First-principles data

[DFT (PBEsol)] TaZrSi (I4/mmm): lowest zone-center optical phonon frequency (negative if imaginary) = 137.5 cm⁻¹, e-ph resistivity at room temperature (I ∥ ab) = 15.27 uOhm cm, phonon resistivity ρ_ph parallel to c at room temperature = 25.85 uOhm cm, electron-phonon interaction constant lambda = 0.311, mean free path of electrons at room temperature = 9.360 nm
[DFT (r2SCAN)] C40 chromium disilicide, +3% uniaxial strain parallel to [11-20]: lowest zone-center optical phonon frequency (negative if imaginary) = 204.5 cm⁻¹
[MACE-MPA-0 (machine-learned potential)] Cu2PdPt (Fm-3m): lowest zone-center optical phonon frequency (negative if imaginary) = 129.4 cm⁻¹
[hybrid DFT (HSE06)] IrLiRb2Cl6 (I4/m) (remark: doubtful): lowest zone-center optical phonon frequency (negative if imaginary) = 20.55 cm⁻¹
[DFT (PBEsol)] Ti4NbCu3 (P4/mmm): lowest zone-center optical phonon frequency (negative if imaginary) = 79.80 cm⁻¹
[MACE-MPA-0 (machine-learned potential)] Pd2PtZr (P4/mmm): lowest zone-center optical phonon frequency (negative if imaginary) = 124.8 cm⁻¹
[PET-OMat-S (machine-learned potential)] SnCo2Fe8Ge (I4/mmm): lowest zone-center optical phonon frequency (negative if imaginary) = 108.2 cm⁻¹
[DFT (r2SCAN)] CoAsS (cobalt sulfarsenide) (Pmn2_1): lowest zone-center optical phonon frequency (negative if imaginary) = 161.6 cm⁻¹
[WC] C15 Cr2Hf: lowest zone-center optical phonon frequency (negative if imaginary) = 164.1 cm⁻¹
[HSE06+D3] H5NBr2 (Imm2), at 2 GPa: lowest zone-center optical phonon frequency (negative if imaginary) = 76.69 cm⁻¹
[DFT (PBEsol)] InCr2 (I4/mmm): lowest zone-center optical phonon frequency (negative if imaginary) = 164.5 cm⁻¹
[DFT (PBEsol)] Ge9Sn5 (R3m) (remark: metallic, and in good metals electrons carry most of the heat; the lattice part leaves out scattering by electrons, so may be too high): lowest zone-center optical phonon frequency (negative if imaginary) = 27.19 cm⁻¹, average lattice thermal conductivity at room temperature = 15.64 W/mK, 300 K lattice thermal conductivity (LTC) transverse to the c axis = 17.12 W/mK, average lattice thermal conductivity of the isotopically pure crystal at room temperature = 16.75 W/mK
[vdW-DF-C09] GaNaSe2 (R-3m): lowest zone-center optical phonon frequency (negative if imaginary) = 84.77 cm⁻¹
[DFT (r2SCAN)] Al3P2As (C222): lowest zone-center optical phonon frequency (negative if imaginary) = 112.9 cm⁻¹, average lattice thermal conductivity at room temperature = 46.73 W/mK, average lattice thermal conductivity of the isotopically pure crystal at room temperature = 46.73 W/mK
[hybrid DFT (HSE06)] AlGe2Sb (I-42d), (001) in-plane biaxial strain of +1.6%: lowest zone-center optical phonon frequency (negative if imaginary) = 69.90 cm⁻¹
[SevenNet-0 (machine-learned potential)] ZrY2LaO (P4/mmm) (remark: doubtful: it relaxed to a cell whose proportions differ from the given one's by over 8%): lowest zone-center optical phonon frequency (negative if imaginary) = -262.3 cm⁻¹
[DFT (r2SCAN)] Ga5InSb6 (Pmm2): lowest zone-center optical phonon frequency (negative if imaginary) = 39.48 cm⁻¹, average lattice thermal conductivity at room temperature = 17.18 W/mK, average lattice thermal conductivity of the isotopically pure crystal at room temperature = 17.40 W/mK
[SevenNet-0 (machine-learned potential)] NaMgAsO4 (I-4): lowest zone-center optical phonon frequency (negative if imaginary) = 138.1 cm⁻¹
[DFT (r2SCAN)] Mg2BaH6 (P4/mmm): lowest zone-center optical phonon frequency (negative if imaginary) = 146.9 cm⁻¹
[rev-vdW-DF2] AlSiTe (R-3m), +1.5% shear strain between [1-100] and [0001]: lowest zone-center optical phonon frequency (negative if imaginary) = 43.14 cm⁻¹, average lattice thermal conductivity at room temperature = 17.52 W/mK, 300 K lattice thermal conductivity (LTC) transverse to the c axis = 25.07 W/mK, κ_ph ∥ c at room temperature = 2.425 W/mK, average lattice thermal conductivity of the isotopically pure crystal at room temperature = 19.44 W/mK
[DFT (PBEsol)] Ru2TaZr (P4/mmm): lowest zone-center optical phonon frequency (negative if imaginary) = 103.5 cm⁻¹
[DFT (PBEsol)] Ca3Bi2 (calcium bismuthide) (R-3): lowest zone-center optical phonon frequency (negative if imaginary) = 53.04 cm⁻¹
[MACE-MPA-0 (machine-learned potential)] Cu5Si (pentacopper silicide) (R32): lowest zone-center optical phonon frequency (negative if imaginary) = 97.37 cm⁻¹
[DFT (PBEsol)] TeO2 (tellurium dioxide) (C2), P = 3 GPa: lowest zone-center optical phonon frequency (negative if imaginary) = 119.0 cm⁻¹, average lattice thermal conductivity at room temperature = 3.076 W/mK, average lattice thermal conductivity of the isotopically pure crystal at room temperature = 3.088 W/mK; vs experiment: TeO2 (paratellurite, P41212) at ambient pressure: thermal conductivity = 3 W/(m K) (single crystal)